Calculated properties

Fe$_2$Ni$_5$ (1 1 0) (C2/c), 8.0 Å thick layer; HSE12s; net magnetic moment μ: 1.61 μ_B/atom
Rb2NaMnF6 (I4/mmm); DFT-HSE06; net magnetic moment μ: 0.40 μ_B/atom
Ti$_2$MnFe (1 1 0) (P4/mmm), 6.2 Å thick layer; DFT-r2SCAN (remark: doubtful); net magnetic moment μ: 0.58 μ_B/atom
CrAsSe (0 0 1) (P2$_1$3), 6.0 Å thick layer; DFT-PBEsol; net magnetic moment μ: 0.95 μ_B/atom
HoCd2 (P6/mmm); r²SCAN+SOC; net magnetic moment μ: 1.32 μ_B/atom
VSnS$_4$ (0 0 1) (P2$_1$/c), 9.3 Å thick layer; PBEsol+SOC; net magnetic moment μ: 0.14 μ_B/atom
CoTiRhSe4 (Cm), (010) surface, 5.2 Å film; DFT-PBEsol; net magnetic moment μ: 0.06 μ_B/atom
Pt$_8$Ni (0 0 1) (I4/mmm), 7.7 Å thick layer; DFT-HSE06; net magnetic moment μ: 0.28 μ_B/atom
Ti$_2$In$_5$, (100)-oriented slab, roughly 10 Å in thickness, outermost In sites occupied by Zn; HSE12s; net magnetic moment μ: 0.46 μ_B/atom
SrNiO$_3$ (strontium nickelate) (Pnma), (0 0 1)-oriented surface, 8.0 Å thick layer; DFT-HSE06; net magnetic moment μ: 0.27 μ_B/atom
Fe$_2$Co$_2$Al$_7$ (0 1 0) (C2/m), 11.1 Å thick layer; HSE03; net magnetic moment μ: 0.64 μ_B/atom
Heusler MnPd$_2$In; DFT-PBEsol; net magnetic moment μ: 1.04 μ_B/atom
PtNi$_2$ (0 1 0) (Cmcm), 11.0 Å thick layer; MS-B86bl; net magnetic moment μ: 0.68 μ_B/atom
Ti2MnSe6 (C2/m); r²SCAN+rVV10; net magnetic moment μ: 0.34 μ_B/atom
Hf3Ru2Pd, (101) film, about 12 Å thick ({310} on the underlying cubic axes), with Fe for the outermost Ru; DFT-HSE06; net magnetic moment μ: 0.08 μ_B/atom
HfMoO$_4$ (1 0 0) (Cmmm), 10.0 Å thick layer; DFT-PBEsol; net magnetic moment μ: 0.33 μ_B/atom